First-principles data

| crystal | space group | system | theory | remark | result |
|---|---|---|---|---|---|
| Ba2HgO2Br2 | C2/m | - | MACE-MPA-0+D3(BJ) (machine-learned potential) | without LO-TO splitting | maximum zone-center phonon frequency (no LO-TO splitting) 539 1/cm |
| LaZnSi | P63/mmc | neutral Si interstitial, 36-atom cell | r2SCAN meta-GGA | - | displacement d_max of the most displaced host atom 1.097 Å |